Simulation summary

With DFT-PBEsol, we obtain for BiVSe4 in Cmcm, #63 an energy of formation of -0.28 eV/atom.